Simulation summary

gaseous Zn(NEt2)⁻, singlet, anion of: (diethylamido)zinc by ωB97X-D3(BJ) => Zn–N separation 2.059 angstrom
gaseous Zn(NEtMe)2, name: bis(ethylmethylamido)zinc by ωB97X-D3(BJ) => Zn–N distance (center to ligand) 1.809 angstrom, angle subtended at Zn by two N atoms 179 degrees
gaseous Zn(NEt2)2⁻, doublet, anion of: bis(diethylamido)zinc by ωB97X-D3(BJ) (remark: the ion is at best metastable) => Zn–N distance (center to ligand) 1.957 angstrom, angle subtended at Zn by two N atoms 111 degrees
gaseous Zn(NHMe)⁺, singlet, cation of: (methylamido)zinc by ωB97X-D3(BJ) (remark: a ground state's spin is unsure; the ion is at best metastable) => Zn–N separation 1.884 angstrom
gaseous Zn(NHtBu)⁻, singlet, anion of: (tert-butylamido)zinc by ωB97X-D3(BJ) => Zn–N separation 2.025 angstrom